Calculated properties

Q: What does LAK on r2SCAN geometries give for arsenic-doped SnO2 (space group P42/mnm) with 4.17% of the tin substituted (1.1×10²¹ dopant atoms/cm³) (periodic array of neutral dopants, at the undoped r2SCAN lattice, no spin-orbit coupling) (remark: not checked against measurements)?
A: The E(lowest split CBM level, doped) − E_CBM(undoped) is -0.348 eV, the spectral weight of the lowest level of the split conduction band edge is 89 %, the dopant-induced shift of the second-lowest CBM sublevel is 1.940 eV and the spectral weight of the second-lowest level of the split conduction band edge is 9 %.

Q: What does TASK on r2SCAN geometries give for bismuth-doped SnO2 (P42/mnm) with [Bi_Sn] = 5.7×10²⁰ cm⁻³ (2.08% of that sublattice) (periodic array of neutral dopants, at the undoped r2SCAN lattice, no spin-orbit coupling) (remark: not checked against measurements; the conduction band edge is ill-defined)?
A: The shift due to doping of the lowest-lying minority-spin state of the split conduction band minimum (CBM) is -0.689 eV, the weight of the conduction band minimum (CBM) state in its lowest split level, minority spin is 44 %, the doping-induced shift of the second-lowest level of the split conduction band edge (minority spin) is 0.438 eV and the minority-spin spectral weight carried by the second-lowest level arising from the splitting of the conduction band minimum (CBM) is 54 %.